Calculated properties

niobium zirconium titanium nitride Nb3ZrTi2N6 (space group P4/mmm)
functional: r²SCAN
density of electronic states g(E) within roughly 0.4 eV on either side of the Fermi level: 0.451 states/eV per atom

strontium palladium germanide SrPdGe3 (space group Fmm2)
functional: HSE06
density of electronic states g(E) within roughly 0.4 eV on either side of the Fermi level: 0.288 states/eV per atom